Hf2Nb2B3 in C2/m by DFT-PBEsol => volume 14 Å³ per atom
tetragonal Cu2CoGeTe4 in I-42m by DFT (r2SCAN) (remark: not the ground state) => formation energy -0.1 eV per atom
monoclinic KRb5Ag2Br4 in C2/m by DFT-PBEsol (remark: without LO-TO splitting) => highest zone-center phonon frequency 102 cm⁻¹
tetragonal ScCr4C4 in I4/m by SevenNet-0 (machine-learned potential) => bulk modulus 153 GPa
trigonal NbGe2O6 in P-31m by mBEEF => volume 10 Å³ per atom
orthorhombic Ba4NiAgO8 in Cmmm by SevenNet-0 (machine-learned potential) => lowest optical phonon at the zone centre (negative if imaginary) 76.83 cm⁻¹
orthorhombic VCu2 in Cmcm by DFT (r2SCAN) => lattice constant a 7.604 Å, lattice constant b 4.560 Å, lattice constant c 4.198 Å, density 8.124 g/cm³, mean distance to the nearest neighbour 2.506 Å
hexagonal ScTe in P6_3/mmc, +0.75% equibiaxial strain in (10-10) by rSCAN => density of states within about 0.2 eV of the Fermi level 0.601 states/eV per atom